First-principles data

Q: What does HSE06 give for PbGa2O5 (space group Cmcm)?
A: The net moment is 0.00 μB per atom.

Task: estimate the r²SCAN result for BaF12Ni4 (space group I4/mmm).
Answer: net moment 0.00 μB per atom

Q: What does r²SCAN give for GdIn3O6 (space group Ia-3) (remark: the magnetic order is undecided)?
A: The net moment is 0.70 μB per atom.

Task: estimate the r²SCAN result for Ca2O (space group Fm-3m).
Answer: net moment 0.00 μB per atom

Task: estimate the r2SCAN+D4 result for AgSbTe3 (space group R-3m).
Answer: net moment 0.00 μB per atom

Q: What does r²SCAN give for Co6CuFe (space group Fm-3m)?
A: The net moment is 1.72 μB per atom.

Q: What does r²SCAN give for Cu2GaZn2 (space group P3m1)?
A: The net moment is 0.00 μB per atom.

Task: estimate the HSE06 result for NO2SY3 (space group P6_3mc).
Answer: net moment 0.00 μB per atom

Q: What does r2SCAN+U give for Mg3O5W (space group C2/m)?
A: The net moment is 0.00 μB per atom.

Task: estimate the r²SCAN result for AlAuTi (space group I4mm).
Answer: net moment 0.00 μB per atom

Q: What does GGA-PBEsol give for CuNb3O8 (space group P1)?
A: The net moment is 0.00 μB per atom.

Q: What does r2SCAN+rVV10 give for Ga2Te5 (space group Pnnm)?
A: The net moment is 0.00 μB per atom.

Task: estimate the r²SCAN result for As2MgSi (space group P-4m2).
Answer: net moment 0.00 μB per atom

Task: estimate the HSE06 result for InNOZn (space group P3m1).
Answer: net moment 0.00 μB per atom

Task: estimate the r2SCANh result for Bi2O3 (space group R-3c).
Answer: net moment 0.00 μB per atom

Task: estimate the GGA-PBEsol result for C2Re3W (space group P6_3/mmc).
Answer: net moment 0.00 μB per atom

Q: What does r²SCAN give for CuGaHgS3SeZn (space group P1)?
A: The net moment is 0.00 μB per atom.

Task: estimate the r²SCAN result for Co4GaNi8 (space group C2/m).
Answer: net moment 0.93 μB per atom

Q: What does r²SCAN give for CdCu2SSe3Sn (space group Cm)?
A: The net moment is 0.00 μB per atom.

Task: estimate the r²SCAN result for Mn2Pa (space group P6_3/mmc).
Answer: net moment 0.65 μB per atom

Q: What does r2SCAN+U give for CrO4V (space group Imma)?
A: The net moment is 0.00 μB per atom.

Q: What does r²SCAN give for CdGe2P4Zn (space group I-4)?
A: The net moment is 0.00 μB per atom.

Q: What does r²SCAN give for O7PbTi3 (space group C2)?
A: The net moment is 0.00 μB per atom.

Q: What does r²SCAN give for Ca4LaBiTa2O12 (space group P1)?
A: The net moment is 0.00 μB per atom.

Task: estimate the r2SCAN+U result for Cu2O8Ti3 (space group C2/m).
Answer: net moment 0.00 μB per atom

Q: What does r²SCAN give for AgAlAs2P2Si2 (space group P-4)?
A: The net moment is 0.00 μB per atom.

Task: estimate the r²SCAN result for HgSb2Zn (space group P2_1/c).
Answer: net moment 0.00 μB per atom

Q: What does r²SCAN give for Cu6GeSi (space group Fm-3m)?
A: The net moment is 0.00 μB per atom.

Q: What does r2SCAN+rVV10 give for F7MoNO (space group P1)?
A: The net moment is 0.00 μB per atom.

Task: estimate the r²SCAN result for Ba4NiO5 (space group P4/nmm).
Answer: net moment 0.00 μB per atom

Q: What does HSEsol give for ZnGaON (space group P3m1)?
A: The net moment is 0.00 μB per atom.

Q: What does r2SCAN+rVV10 give for Cl46Ge7PdRb16 (space group I4/mmm)?
A: The net moment is 0.00 μB per atom.